Simulation summary

amorphous Ga-Zn-O with Ga:Zn = 2:1, O atom (bonded to 3 Ga; 2.96 Å from the defect) at interstitial H (charge -1; as a hydroxyl; nearest metals Ga at 2.3 Å, Zn at 2.5 Å, Ga at 2.7 Å, Zn at 2.8 Å and Ga at 2.9 Å) / r²SCAN (remark: such values missed their lab check; a learned potential made the glass; metals trap two of the electrons) / NQCC C_Q for ¹⁷O 5.63 MHz / quadrupolar asymmetry 0.25
SiH2Cl2/fluorinated rutile-GeO2(110) (F_t 5.6 nm⁻², F_br 5.6 nm⁻²), coverage 0.93 per nm², reacted: split into SiHFCl2 (with F from the surface, unbound) and H (on Ge), 1 Si-H bond opened / ωB97M-V//r2SCAN+rVV10 (remark: not checked against measurements; depends on the slab's thickness; other products may be lower) / adsorption energy with surface reaction, referenced to the gas-phase molecule (exothermic negative) -1.32 eV
Ga2O3 in the amorphous state, O atom (bonded to 3 Ga; 3.46 Å from the defect) (the higher in coupling of 2 such) at an O vacancy (charge +2; the missing O was bonded to 3 Ga; nearest metals Ga at 1.6 Å, Ga at 2.0 Å, Ga at 2.1 Å, Ga at 3.6 Å and Ga at 3.6 Å) / r²SCAN (remark: such values missed their lab check; a learned potential made the glass; includes a lasting rearrangement of the glass) / NQCC C_Q for ¹⁷O 6.42 MHz / quadrupolar asymmetry 0.32
amorphous In-Ga-Zn oxide (In:Ga:Zn = 2:1:1), O atom (neighbours Ga at 1.80 Å (which has 4 O), In at 2.09 Å (6 O), In at 2.19 Å (5 O)), defect-free, quenched sample 7, 1 eV broadening, energy scale calibrated to ZnO's measured peak / r2SCAN with half a core hole (remark: not checked against measurements; a learned potential made the glass) / O K-edge XAS peak cross-section (1st of 3 peaks) 1.12 Mb / oxygen K-edge photoabsorption cross section at peak 2 of 3 0.81 Mb / O K-edge XANES intensity at the top of peak 3 of 3 (as a cross section) 0.84 Mb
vanadium in place of an tantalum atom in amorphous Ru37Ta37N26, mean over sites / RPBE on r2SCAN geometries (remark: not checked against measurements; a learned potential made the glass; only 2 sites gave a value) / E_f of the substitutional defect relative to bulk V and bulk Ta 0.37 eV
bare W(110), one impact of a neutral 25 eV H atom, incident along the normal, on a line that passes 0.87 Å from W at the top and 0.84 Å from W 2.1 Å below the top, slab at 0 K, at the moment of the greatest force on the projectile / r²SCAN (remark: not checked against measurements; one trajectory, not a mean; leaves out the loss to the electrons, which may be larger) / PE vs. resting slab + distant projectile 20.91 eV
copper in No. 225, Ni_Cu-N_i pair, 108-site supercell, 4.04 Å apart, sharing 1 host neighbour, N beside 6 Cu / PBEsol on rescaled r2SCAN geometries (remark: not checked against measurements) / E_bind (> 0 attractive, < 0 repulsive) -0.008 eV
the second transition state in the aqueous cleavage of the Si-H bond of SiH(OH)2-H by F⁻, 3 further explicit waters, etchant at 1 mol/L, associative path; at this point: Si-H breaks / ωB97M-V/SMD//B3LYP-D4 / Si-H Wiberg bond order (bond to the leaving group) 0.18 / IAO charge on the central Si atom 1.66 e / q_IAO(leaving H) -0.51 e
the reaction CH3N(C)CHCH(O)N(CH2)CH3* → CH3N(C)CHCH(O)N(CH)CH3* + H* on Co(0001) / optB88-vdW//rev-vdW-DF2 (remark: not checked against measurements) / reaction energy for separately adsorbed reactants and products -0.01 eV
clean (100) facet of the cubic polymorph of TaN (distorted structure), Mo atom (in Cl4MoO; bonded to O and 4 Cl, and to N and 2 Ta of the surface) of reacted MoOCl4 (split into Cl4Mo (on N and Ta) and O (on Ta)), coverage 0.65 per nm² / PBEsol ΔSCF on r2SCAN+rVV10 geometries (remark: not checked against measurements; the thin slab distorts; the surface is metastable, as it has a lower form; the slab is probably too thin, so it may be 0.4 eV off; other products may be lower; less sure for a transition metal in a compound) / work-function-corrected Mo 3d5/2 binding-energy shift (φ of the adsorbate-free surface added) relative to Mo coordinated by O and 4 Cl in the free MoOCl4 molecule -7.59 eV
additional N atom in a-W36Si14N50, in one cell, at the most stable site, with nearby atoms Si 1.69, Si 1.74, W 2.15, W 2.30 Å away / r²SCAN (remark: a learned potential made the glass) / Bader effective charge of N -1.97 e / estimated partial volume per N atom 4.6 Å³ / cell magnetic moment with N minus without N -0.64 Bohr magnetons / largest shift in a host atom's position (one nitrogen atom) 1.23 Å
aluminum nitride, (Hf_Al + Mg_Al) complex, charge +1, spin 1/2, about Cs symmetry, nucleus: Al with 4 N at 1.87 to 1.91 Å, 1.91 Å from the atom with the most spin, mean of 2 alike / DD-PBE0 on HSE06 geometries / e²qQ/h of ²⁷Al 5.95 MHz / atomic spin population (Voronoi partitioning) -0.004 electrons